Sn substituting for Ga, with H added, near the a-Al2O3/a-InGaZnO4 interface, a-InGaZnO4 side of interface 1, d = 0.6 Å | r2SCAN (remark: one site in one model; shallow levels aren't counted) | Fermi-level-independent charge state in the band gap of amorphous InGaZnO4 2 e
OH-containing amorphous SiO2 (OH/Si molar ratio 1/6, cell composition Si36O75H6), one Kr atom, lowest-energy interstitial site of one cell, centre 3.48 Å from the nearest pristine host atom, shortest contact with the host Kr···O 3.50 Å, static configuration | r²SCAN+rVV10 (remark: the glass is a bond-switching model) | Bader atomic charge Q(Kr) 0.01 e | displacement of the most displaced atom of the amorphous host 0.04 angstrom | glass-network distortion energy ΔE_dist 0.00 eV
MoO2F adsorbed on the Mo(110) surface | r²SCAN+rVV10//rev-vdW-DF2 (remark: the same calculation in rev-vdW-DF2 missed its lab check on binding energies) | harmonic-oscillator adsorption free energy at 10 Pa, 200 °C -4.29 eV | harmonic-oscillator adsorption free energy at 10 Pa, 300 °C -4.01 eV | harmonic-oscillator adsorption free energy at 10 Pa, 400 °C -3.73 eV
Si(110) surface with all other surface sites capped by H, reaction GeCl4(g) → GeCl3* + Cl* (dissociative adsorption) at two bonded surface atoms (bare Si and bare Si), 1.25 nm² slab cell | transition-state theory on HSE06-D3(BJ)//r²SCAN+rVV10 with a ωB97M-V cluster correction (remark: r2SCAN+rVV10 missed its lab check on barriers) | lg(r/s⁻¹) per free surface site, gas → TS, 1 Torr, 400 °C 3.3 | lg(r/s⁻¹) per free surface site, gas → TS, 1 Torr, 600 °C 3.0 | lg(r/s⁻¹) per free surface site, gas → TS, 1 Torr, 800 °C 2.8 | lg(r/s⁻¹) per free surface site, gas → TS, 1 Torr, 1000 °C 2.7 | log10 of the rate constant in s⁻¹ from the adsorbed state at 400 °C 10.9 | log10 of the rate constant in s⁻¹ from the adsorbed state at 600 °C 11.2
a-SiO2 slab with 4.1 surface OH per nm², tricarbonyl(2,3-dimethylbutadiene)ruthenium adsorbed on a full inhibitor layer of bis(dimethylamino)dimethylsilane (bound by SiMe2(NMe2)2 + H* → SiC4H12N* + C2H7N; 2.1 per nm²), lateral cell area: 1.45 nm² | transition-state theory on r²SCAN+rVV10 (remark: not checked against measurements; one patch of a glass that a learned potential made; the slab has a lower form; with estimated vibrations) | Arrhenius activation energy for molecular desorption (250 °C) 0.62 eV | log10 of the attempt frequency for molecular desorption in s⁻¹ at 250 °C 18.4 | log10 of the molecular desorption rate constant in s⁻¹ at 150 °C 11.0 | log10 of the molecular desorption rate constant in s⁻¹ at 250 °C 12.4
isolated neutral Li–B diatomic system, lowest electronic state found, relative to the separated-atom limit | scalar-relativistic LDA (remark: not checked against measurements) | interatomic potential at 1.2 Å 2.954 eV | interatomic potential at 1.3 Å 1.532 eV | interatomic potential at 1.4 Å 0.493 eV | interatomic potential at 1.5 Å -0.235 eV | interatomic potential at 1.6 Å -0.722 eV | interatomic potential at 1.8 Å -1.327 eV
O interstitial in low-density amorphous InGaZnO4 (5.24 g/cm³), averaged across sites, EF at the CBM, relative to half the O2 energy | r2SCAN (remark: a learned potential made the glass; not checked against measurements, and a related check on crystals missed) | ΔEf (charge 0) 0.76 eV | ΔEf (charge -2) -1.01 eV
amorphous In-Zn oxide (In:Zn = 1:2), Zn atom (bonded to 5 O at 2.00 to 2.33 Å), defect-free, quenched sample 1 | LAK on r²SCAN geometries (remark: such values missed their lab check; a learned potential made the glass) | ⁶⁷Zn NMR quadrupolar coupling parameter C_Q 22.7 MHz
gas-phase reaction [TiF4]2 → 2 TiF4 | a collision-limit estimate on CCSD(T)//PBE0-D3(BJ) (remark: not checked against measurements) | log10 k∞ (s⁻¹), upper bound, 200 °C 12.0 | log10 k∞ (s⁻¹), upper bound, 300 °C 13.0
amorphous TiO2 with 4.1 OH per nm², reaction butanal → butanal* (bound by its C and its O), 1.46 nm² cell | ωB97M-V//r²SCAN+rVV10 (remark: r2SCAN+rVV10 missed its lab check on barriers; one patch of a glass that a learned potential made) | activation energy Ea referenced to the adsorbed state 0.57 eV | energy of the transition state with respect to the separated reactants -0.67 eV
amorphous In-Ga-Zn-O (In:Ga:Zn = 3:1:2), O atom (bonded to 3 In and 1 Ga; 3.18 Å from the defect) at interstitial H (charge -1; as H on metal; nearest metals In at 1.7 Å, Ga at 2.9 Å, In at 3.0 Å, In at 3.4 Å and In at 3.4 Å) | r2SCAN (remark: such values missed their lab check; a learned potential made the glass; usually not the lowest form at this charge) | ¹⁷O C_Q -2.96 MHz | electric-field-gradient (EFG) asymmetry η 0.56
H at an interstitial site in amorphous In-Zn oxide (In:Zn = 5:1 at. ratio), 174-atom supercell, sample 7 | HSE06 (relaxed in HSE06) + transition-state theory with r²SCAN prefactors (remark: a learned potential made the glass; the activation energy is too high, to judge by measurements) | lg(D / cm² s⁻¹) at 100 °C for q = +1 -16.8 | lg(D / cm² s⁻¹) at 200 °C for q = +1 -13.8 | lg(D / cm² s⁻¹) at 300 °C for q = +1 -11.8 | lg(D / cm² s⁻¹) at 400 °C for q = +1 -10.4
Ti substituting for Si at the (113) twin boundary in C54 TiSi2, one antisite atom per 0.72 nm², with a the shortest axis and c the longest | r2SCAN (remark: not checked against measurements; the fracture surfaces are metastable) | Rice-Wang strengthening energy per antisite atom (positive = strengthening, negative = embrittling), antisite atom remaining in its as-cleaved surface site 0.65 eV | change in the work of separation per area (antisite atom left where the cleavage finds it) 0.15 J/m² | free-surface segregation energy from a substitutional site in bulk TiSi2 (negative if bound) (antisite atom left where the cleavage finds it) -1.19 eV
bare NiAl(110), surface Al atom (bonded to 6 Ni and 4 Al, and to C of the adsorbate; level with the adsorbate-free surface's top heavy atom) beside intact adsorbed CH3, coverage 1.08 per nm² | r²SCAN ΔSCF on r²SCAN+rVV10 geometries (remark: its lab check passed, but had no case like this) | aluminum 2p3/2 core-electron binding energy shift (ΔCEBE) from the same level in the substrate 0.21 eV | initial-state term of ΔEB(Al 2p3/2) relative to the substrate line 0.29 eV | Al 2p3/2 final-state shift vs. the substrate line -0.08 eV
splitting of adsorbed O2 into 2 adsorbed oxygen atoms on the rhodium (111) surface carrying 2.0 CH2CHCH2 species per square nanometer, simulation cell of 1.01 nm² in the surface plane | r²SCAN+rVV10//rev-vdW-DF2 (remark: the same calculation in rev-vdW-DF2 missed its lab check on clean surfaces' barriers; any barrier to entering the layer is left out; the slab's lower magnetic state isn't used) | transition-state energy referenced to the vapour-phase reactant -1.75 eV
fluorosilicate glass (SiOF) with 7% F (modelled as Si36F8O68), reaction Si-O + HCl → Si-Cl + H-O of one molecule with one Si-O bond, at one 1.62 Å bond picked as typical, with the attacked Si bonded to 4 O, and the leaving O to 2 Si at an angle of 142° to the bond, before the molecule comes | r²SCAN+rVV10 (remark: the glass is a bond-switching model) | Bader charge on the attacked Si atom 3.28 e | Bader charge on the leaving O atom -1.63 e
fluorite calcium fluoride, interstitial H (H_i), charge -1, atom: F with 4 Ca at 2.25 to 2.34 Å, 2.5 Å from the defect | HSE06 ΔSCF on r²SCAN geometries (remark: such values missed their lab check, which had only other elements) | EB(F 1s) − EB(F 1s, perfect crystal) -0.64 eV
3C-SiC (F-43m), Ni on Si's site, charge +2, no free-carrier scattering | HSE06 (partly with r²SCAN force constants) + T-matrix and Boltzmann transport (remark: the same calculation in r2SCAN missed its lab check on dopants that give free carriers; the defect's scattering is probably a little low; may not be converged in the phonon mesh; from a small supercell, whose images affect the defect strongly) | κL at 300 K with 1 × 10¹⁷ defects/cm³ 539 W m-1 K-1 | lattice thermal conductivity κL (300 K, 1e18 defects/cm³) 525 W m-1 K-1 | κL at 300 K with 1 × 10¹⁹ defects/cm³ 441 W m-1 K-1 | lattice thermal conductivity at 300 K for a defect concentration of 1 × 10²⁰ cm⁻³ 254 W m-1 K-1 | lattice thermal conductivity at 300 K for a defect concentration of 1 × 10²¹ cm⁻³ 108 W m-1 K-1
the gas-phase reaction SiCl3OC(CH3)(CHC(CH3)(O)) → CH3C(O)CHCCH2 + SiCl3OH | RPBE//PBE0-D3(BJ) (remark: the same calculation in ωB97M-V missed its lab check on main-group barriers) | ΔH‡_298 (single step) 246.2 kJ mol⁻¹
beta-silicon nitride, pair made of P on the Si site and interstitial H (P_Si–H_i), charge +1, spin 1/2, about C1 symmetry, nucleus: Si with 4 N at 1.72 to 1.78 Å, 2.7 Å from the atom with the most spin, mean of 2 alike | r²SCAN on HSE06 geometries (remark: this charge is never the stable one; the isotropic part lacks core polarization) | ²⁹Si isotropic hyperfine coupling constant -3.22 MHz | b(²⁹Si) (A∥ = a + 2b) -0.49 MHz
the Σ13 (431)[-111] symmetric tilt grain boundary in bcc W | r2SCAN (remark: not checked against measurements) | ideal work of separation 5.02 J/m²
the product complex of the gas-phase ligand exchange Rh(CH2CHCH2)3 + SiH3N(CH3)2 → Rh(CH2CHCH2)2(N(CH3)2) + SiH3CH2CHCH2, singlet | PBE0-D3(BJ)//ωB97X-D3(BJ) (remark: not checked against measurements) | enthalpy minus the summed enthalpies of the isolated reactants, all at 298 K 84.0 kJ mol⁻¹
gaseous As(OMe)3, name: trimethoxyarsine | ωB97M-V without VV10//ωB97X-D3(BJ) (remark: not checked against measurements) | rotationally averaged electronic polarisability in the static limit 12.1 Å³
bare Ru(0001), C atom (in C14H16Ru; bonded to H, 2 C and Ru; one of 5 alike) of reacted Ru(EtCp)2 (split into C14H16Ru (on Ru) and 2 × H (on Ru)), coverage 0.99 per nm² | RPBE ΔSCF on r²SCAN+rVV10 geometries (remark: its lab check passed, but had no case like this; other products may be lower) | C 1s core-electron binding energy (CEBE) from EF on a scale anchored to one measured line 284.32 eV
a free-standing (011) film of 8 cation layers cut from polar orthorhombic (Pca21) HfO2, polar axis c, 1×2 cell, with 3 × (OH⁻ added on the positive face and H⁺ added on the negative face) per 74 Å² cell | r²SCAN+rVV10 (remark: not checked against measurements; it may have no barrier to the lower form; only metastable) | mean metal–OH distance for OH bonded to 2 metal atoms at the negative polar face 2.24 angstrom | avg. Bader partial charge of OH (bound to 2 cations, negative polar surface) -0.70 e
B in place of one Si atom 0.6 Å below the Co/Si-terminated CoSi(100) surface | r²SCAN+rVV10 on rescaled rev-vdW-DF2 geometries (remark: the same calculation in rev-vdW-DF2 missed its lab check on pure metals; the slab may have a lower magnetic state) | seg. energy (ref. like site at depth 4.4 Å, negative favors this site) 0.15 eV
the reaction Al(N(CH3)2)(CH3)2* → Al(CH3)2* + N(CH3)2* on Al-terminated Al3Ta(110) | RPBE//rev-vdW-DF2 | energy barrier for the surface reaction from the adsorbed initial state 0.75 eV | transition-state energy referenced to the vapour-phase reactant 0.06 eV
an extra Mo atom in amorphous Zr2Al2O7, charge +5, Fermi level at mid-gap, mean over cells' lowest sites | r²SCAN+rVV10 on r²SCAN geometries (remark: not checked against measurements; a learned potential made the glass) | dissolution energy relative to bulk Mo 2.13 eV | formation energy with μ_Mo set to the energy of an isolated Mo atom -3.85 eV
α-quartz germania (P3_121), vacancy-assisted diffusion of substitutional Cl on O sites, path: the lowest for long-range travel along one line, charge +1 | r2SCAN (remark: a rival form or path lies close; not checked against measurements) | diffusion barrier at -1.5% volume change under isotropic (hydrostatic) strain 3.540 eV | diffusion barrier at +1.5% volume change under isotropic (hydrostatic) strain 3.545 eV | migration barrier Em (ε_biaxial = -2%, (001) plane) 3.573 eV | migration barrier Em (ε_biaxial = +2%, (001) plane) 3.504 eV | migration energy at -1% strain under uniaxial stress along [100], most favorable orientation 3.556 eV | migration energy at +1% strain under uniaxial stress along [100], most favorable orientation 3.559 eV
amorphous In-Ga-Zn-O (In:Ga:Zn = 1:3:2), O atom (bonded to 2 In and 1 Ga; 3.03 Å from the defect) at interstitial H (charge +1; as a hydroxyl; nearest metals Ga at 2.4 Å, Ga at 2.5 Å, Ga at 2.5 Å, Ga at 2.7 Å and In at 3.2 Å) | r2SCAN (remark: not checked against measurements; a learned potential made the glass; without the cell's charged background, about 0.2 eV higher per unit of positive charge; with the core hole its sign may differ) | O 1s XPS binding energy shift (initial-state approximation) referenced to the mean of all O sites in the defect-free film 0.17 eV | O 1s binding energy shift in the initial-state approximation, relative to the same atom without the defect 0.15 eV
native oxide of tungsten, modeled as amorphous WO3 with 4.1 OH per nm², reaction O-H* + HfCp2Cl2 → O-Hf(C5H5)2Cl* + HCl (HfCp2Cl2 = dichlorobis(cyclopentadienyl)hafnium), supercell area 1.46 nm², p_gas = 10 Pa | transition-state theory on HSE06-D3(BJ)//r²SCAN+rVV10 (remark: not checked against measurements; a structure isn't fully relaxed; one patch of a glass that a learned potential made) | Arrhenius activation energy for product desorption into the gas phase at 250 °C 0.51 eV | common logarithm of k_des in s⁻¹ for the volatile product at 250 °C 10.4
Si4O5N2/Si(001) interface, Si dangling bond (backed by three Si, a model of the Pb1 centre) with added SH near the interface, 1.1 Å on the silicon side of interface no. 2 | r2SCAN (remark: one site in one model; one charge is only metastable; a lower structure may be missing; the same calculation in HSE06 missed its lab check) | Fermi energy relative to the Si VBM at which charge states +1 and 0 are equally stable -0.32 eV